Simulation summary

tetragonal ordered PbS0.4Se0.2Te0.4 (#107), pressure: 4 GPa
functional: DFT-HSE06
lattice constant a: 4.314 Å
lattice constant c: 30.53 Å
density: 8.384 g/cm³
mean distance to the nearest neighbour: 2.942 Å
shortest distance from Pb to its first shell of neighbours: 2.847 Å
longest distance from Pb to its first shell of neighbours: 3.275 Å

trigonal Re2NiO8 (#147), spin spiral with a rotation angle of 120°
functional: rev-vdW-DF2
mean distance to the nearest neighbour: 1.772 Å

tetragonal NbHfO4 (#119)
functional: DFT-r2SCAN
volume: 13.5 Å³ per atom

monoclinic TaSn3TeSe7 (#6)
functional: r²SCAN+D3(BJ)
volume: 26.9 Å³ per atom